First-principles data

Formula  Space group  Method  Static d for like polarisations in the best direction [pm/V]  Powder's static d [pm/V]
Ra3TiTa4O15  Pc  r²SCAN, static, by perturbation theory  10.97  6.40
InAl2N3  Cmc21  r²SCAN, static, by perturbation theory  2.74  1.56